Simulation summary

crystal & space group & case & theory & remark & result \\
\hline
dissociation of adsorbed CHC into adsorbed C2 and H on F-precovered Ru(0001) (11.8 F atoms per nm²) & - & surface cell area 1.02 nm² & harmonic transition-state theory on optB88-vdW//rev-vdW-DF2 & the same calculation in rev-vdW-DF2 missed its lab check on clean surfaces' barriers; the layer rearranges into a higher form than its reference, and a lower one may exist & base-10 logarithm of the forward reaction rate constant in s⁻¹ at 200 °C -6.7; base-10 logarithm of the forward reaction rate constant in s⁻¹ at 300 °C -3.2; base-10 logarithm of the forward reaction rate constant in s⁻¹ at 400 °C -0.8; 300 °C reverse rate constant per site at unit coverages, log10(k/s⁻¹) 10.2 \\
SiIOH* → OH* + SiI* on Si-terminated tetragonal MoSi$_2$(112) & - & - & harmonic transition-state theory on r²SCAN+rVV10//rev-vdW-DF2 & the same calculation in rev-vdW-DF2 missed its lab check on barriers; the surface itself rearranges; no saddle, as the path falls straight to the products; further bonds break past the saddle & 300 °C reverse rate constant per site at unit coverages, log10(k/s⁻¹) 8.2 \\
amorphous Al$_2$O$_3$ film on amorphous InGaZn$_4$O$_7$ & - & O atom (bonded to 1 H at 0.96 Å and 2 Al at 1.79 to 1.81 Å; bonded to the added H; 4.3 Å into the amorphous Al2O3 from the interface) at an O vacancy with added 2 H (charge +2; 1.4 Å into the amorphous Al2O3 from the interface) in a stack & r²SCAN ΔSCF on HSE06 geometries & atoms' shifts narrowly missed their lab check; one small model of the interface; includes a wider rearrangement of the stack & O 1s CLS vs. the same atom with the defect absent 2.76 eV \\
single W atom adsorbed on monolayer WS$_2$ & - & - & rev-vdW-DF2 & the same calculation in r2SCAN+rVV10 missed its lab check on barriers; the adatom is metastable, as it's lower once it enters or rearranges the surface & ΔE$_{hop}$, easy direction 0.448 eV \\
(0001)-oriented wurtzite Ga$_{0.67}$Sc$_{0.33}$N between short-circuited tantalum-terminated TaN(111) electrodes & - & 8 cation planes thick, ordered alloy with zigzag chains of the rarer cation, rock-salt TaN strained to fit the film, single domain, at the interface that the polarization points away from & r²SCAN+rVV10 & not checked against measurements; the electrode is strained by up to 6.5%; an interface reacted & d(outermost film cations–first electrode plane) 2.25 Å; buckling Δz of the first electrode plane 0.16 Å; electrode Bader charge (half nearest the interface) 11.68 e/nm²; average Bader charge per N atom in the film's outermost N layer -1.64 e; Δz$_{max}$ of the film's N beyond its outermost cations 2.30 Å \\
InGaZnO$_4$ in a low-density amorphous state at 5.53 g/cm³ & - & O atom (bonded to 1 In, 1 Ga and 2 Zn; to 1 Ga and 2 Zn without the defect; 3.66 Å from the defect) at an O vacancy holding one H (charge +1; as H on metal; the missing O was bonded to 1 In, 2 Ga and 1 Zn; nearest metals Ga at 1.7 Å, In at 2.5 Å, Ga at 2.6 Å, Zn at 2.7 Å and Ga at 3.4 Å) & DFT (r2SCAN) & not checked against measurements; a learned potential made the glass; without the cell's charged background, about 0.2 eV higher per unit of positive charge; with the core hole its sign may differ & O 1s XPS binding energy shift (initial-state approximation) referenced to the mean of all O sites in the defect-free film -0.28 eV; ΔE$_B$(O 1s, initial state) with respect to the same site in the defect-free cell -0.10 eV \\
α-cristobalite SiO2(101) with 4.9 single silanols per nm² & - & etch step (*O)3SiH + HF(g) → (*O)2SiHF + *OH (HF breaking the Si-O back bond), 1.63 nm² cell & transition-state theory on HSE06-D3(BJ)//r²SCAN+rVV10 with a ωB97M-V cluster correction & r2SCAN+rVV10 missed its lab check on barriers & log₁₀[r(1 Torr, 250 °C)/s⁻¹] for reaction from the gas phase (r per free site) -6.0; log₁₀[r(1 Torr, 600 °C)/s⁻¹] for reaction from the gas phase (r per free site) -2.6; decadic logarithm of the barrier-crossing rate constant in s⁻¹ from the adsorbed state at 25 °C -12.7; decadic logarithm of the barrier-crossing rate constant in s⁻¹ from the adsorbed state at 250 °C -2.0; decadic logarithm of the barrier-crossing rate constant in s⁻¹ from the adsorbed state at 600 °C 3.7 \\
amorphous Al2O3 with 7.2 OH per nm² & - & reaction Mo(CO)6 → Mo(CO)5* + CO at a full inhibitor layer of aniline (bound by aniline + OH* → C6H6N* + H2O; 4.5 per nm²), 1.11 nm² cell & optB88-vdW//r²SCAN+rVV10 & not checked against measurements; from a constrained structure, not a true saddle; one patch of a glass that a learned potential made; the slab has a lower form & TS energy relative to separated reactants 7.26 eV; reaction barrier from the adsorbed state 7.73 eV \\
single Mo adatom on Mo(110) with 25% of the surface-layer atoms replaced by Sn & - & - & transition-state theory on RPBE with r²SCAN+rVV10's prefactor & not checked against measurements; the added element's arrangement is assumed & jump rate per path along the easiest diffusion direction at 25 °C 1.3e-13 s⁻¹; jump rate per path along the easiest diffusion direction at 100 °C 1.7e-08 s⁻¹; jump rate per path along the easiest diffusion direction at 250 °C 0.012 s⁻¹; jump rate per path along the easiest diffusion direction at 400 °C 20 s⁻¹ \\
amorphous HfO2 with 6.7 OH per nm² & - & reaction O-H* + HfCp2Me2 → O-Hf(C5H5)Me2* + CpH (HfCp2Me2 = bis(cyclopentadienyl)dimethylhafnium) at a full inhibitor layer of aniline (bound by aniline + OH* → C6H6N* + H2O; 4.2 per nm²), less one molecule per cell,, 1.19 nm² cell, gas at 10 Pa & transition-state theory on ωB97M-V//r²SCAN+rVV10 & not checked against measurements; a surface atom is drawn up, over an unknown barrier; an unconfirmed saddle; one patch of a glass that a learned potential made; with estimated vibrations & log k (base 10, k in s⁻¹) for the surface reaction from the adsorbed state at 250 °C -16.7 \\
amorphous oxide of Ga and Zn in the atomic ratio 1:5 & - & H atom (neighbours Zn at 1.82 Å (which has 2 O), Zn at 1.83 Å (3 O), Zn at 1.86 Å (3 O); nearest O at 2.83 and 2.91 Å) at an O vacancy holding one H (charge 0; as H on metal; the missing O was bonded to 4 Zn; nearest metals Zn at 1.8 Å, Zn at 1.8 Å, Zn at 2.2 Å, Zn at 2.7 Å and Zn at 3.3 Å) & LAK on r²SCAN geometries & a learned potential made the glass; it may ionize in a larger cell; this form is never the stable one in HSE06 & s contribution to the local spin moment in the PAW sphere 0.002 electrons \\
CHCHCHC adsorbed on Rh(211) & - & - & r²SCAN+rVV10//rev-vdW-DF2 & the same calculation in rev-vdW-DF2 missed its lab check; the slab's lower magnetic state isn't used & formation energy with CH$_4$(g) and H$_2$(g) as reference states 3.54 eV \\
4H-SiC & - & O$_\text{C}$ center, global-minimum configuration found for each charge state & hybrid DFT (HSE06) & not checked against measurements & Ω$_{rel}$ for q = +1 with E$_F$ at the valence-band maximum 1.2 Å3; relaxation volume in charge state +1 with the Fermi level at the conduction band minimum 1.6 Å3; gradient of formation energy against tensile biaxial strain, (001) plane, charge +1, p-type limit (E$_F$ at VBM) -108 meV/%; rate of change of the formation energy with uniaxial-stress tensile strain along [100], q = +1, Fermi energy at the valence band edge, lowest value over orientations -76 meV/%; formation energy change per unit tensile strain under [100] uniaxial stress, highest value over orientations, q = +1, E$_F$ at the valence band maximum 23 meV/% \\
amorphous Si3N4 with 4.3 F and 4.3 NH per nm² & - & etch step (*N)3SiF + F2(g) → (*N)2SiF2 + *NF (F2 breaking the Si-N back bond), at the Si that starts bonded to F at 1.58, N at 1.73, N at 1.77 and N at 1.80 Å, whose 1.80 Å bond breaks, 1.16 nm² cell & rev-vdW-DF2//r²SCAN+rVV10 & not checked against measurements; its edge-sharing tetrahedra may be unusually reactive; one patch of a glass that a learned potential made; one site of one small amorphous model; the surface is metastable, as it has a lower form & reaction energy from separated reactants to product -3.84 eV \\
NiSi (nickel silicide) & Pnma & exchange of a host Si atom with a neighboring Si vacancy, migration path of 2.64 Å, initial-to-final site vector (-0.36, -0.5, -0.17) in crystal coordinates & LAK + a wind-force scattering model & the same calculation in r2SCAN missed its lab check; its sign is often wrong in transition metals & wind effective charge–resistivity product K for current along the hop direction (negative if the atom is pushed with the electrons) -83 μΩ·cm \\
polar o-phase (Pca21) ZrO$_2$ (101) film with 8 layers of metal ions and vacuum on both sides & - & polar axis [001], NH$_3$-covered surfaces (1 NH$_3$/37 Å² each) & one-shot HSE06 on r²SCAN+rVV10 orbitals and geometries & not checked against measurements; it may have no barrier to the lower form; sensitive to the arrangement of H; only metastable & ΔIP vs. bare film (bulk VBM reference, mean of both surfaces) -0.04 eV \\
sinoite (Si$_2$ON$_2$) & - & Al$_\text{Si}$ center & DFT (r2SCAN) & - & r$_{min}$(Al–O), charge state q = 0 1.69 Å; displacement of Al from the lattice site in charge state 0 0.14 Å \\
bare AlN(10-10) & - & surface Al atom (bonded to 3 N, and to Cl of the adsorbate; level with the adsorbate-free surface's top heavy atom; Al-N 1.79 to 1.92 Å, Al-adsorbate Cl 2.51 Å) beside reacted AlCl3 (split into AlCl2 (on Al and N) and Cl (on Al)), coverage 1.08 per nm² & PBEsol ΔSCF on r²SCAN+rVV10 geometries & its lab check passed, but had no case like this; other products may be lower & aluminum 2p3/2 core-electron binding energy shift (ΔCEBE) from the same level in the substrate 0.69 eV \\
the product complex of the gas-phase ligand exchange RhCl3 + Zn(C2H5)2 → Rh(C2H5)Cl2 + Zn(C2H5)Cl & - & singlet & ωB97X-D3(BJ) & - & Hirshfeld group charge Q of the atoms originating from the first reactant -0.38 e \\
amorphous fluorinated silicon oxide (SiOF) with 7 at.% fluorine (simulation cell Si$_{36}$F$_8$O$_{68}$) & - & one HCl molecule, at the TS, bottleneck of one cell, ring = 8 Si + 8 O, d(bottleneck center–nearest atom) = 2.35 Å in the unperturbed host, guest–host d$_{min}$ = 1.61 Å for H···O & r²SCAN+rVV10 & the glass is a bond-switching model & highest harmonic vibrational wavenumber of the guest in the rigid glass 2570 cm^-1; 2nd highest guest harmonic frequency in the frozen-host approximation 640 cm^-1; guest harm. vib. freq. (3rd highest, glass fixed) 410 cm^-1; 4th highest harmonic vibrational wavenumber of the guest in the rigid glass 240 cm^-1; 5th highest harmonic vibrational wavenumber of the guest in the rigid glass 120 cm^-1 \\
Ni$_2$Al$_3$ intermetallic & P$\bar{3}$m1 & neutral V$_\text{Al}$ center, lowest-energy Al site, referenced to elemental Al & RPBE on rescaled r²SCAN geometries & not checked against measurements & formation enthalpy 2.75 eV \\
hexagonal La$_2$O$_3$ & - & V$_\text{O}$ center, O sublattice position coordinated by 6 La atoms, mean separation 2.73 Å, total spin magnetization 0 μB (charge state 0), 1 μB (charge state -1) & hybrid DFT (HSE06) & one charge is never the lowest (negative U); such values missed their lab check & lattice relaxation energy in charge state 0, starting from the relaxed structure of charge state -1 0.99 eV; S (q = 0, from the q = -1 geometry) 29; accepting-mode phonon energy ħΩ for charge state 0, along the 0/-1 configuration coordinate 28 meV; accepting-mode phonon energy ħΩ for charge state -1, along the 0/-1 configuration coordinate 26 meV \\
amorphous In-Ga-Zn-O (In:Ga:Zn = 1:3:2) & - & Zn atom (with a share of the trapped electrons; neighbours O at 1.98, 2.04 and 2.19 Å; nearest metal Ga at 2.37 Å; 2.45 Å from the defect) at interstitial H (charge -1; as a hydroxyl; nearest metals Ga at 2.3 Å, Zn at 2.5 Å, Ga at 2.8 Å, Zn at 2.8 Å and Ga at 2.9 Å) & LAK on r²SCAN geometries & such values missed their lab check; a learned potential made the glass; metals trap two of the electrons, and in HSE06 such forms are almost never as stable as charge +1 & ⁶⁷Zn quadrupole coupling constant (C_Q) 23.6 MHz; quadrupolar asymmetry parameter η$_Q$ 0.73 \\
formation of dmap* and BH* from BHOCH(CH$_2$N(CH$_3$)$_2$)(CH$_3$)* on the (111) surface of nickel & - & dmap: 1-dimethylamino-2-propoxide & rev-vdW-DF2 & this method missed its lab check & energy barrier for the surface reaction from the adsorbed initial state 1.36 eV \\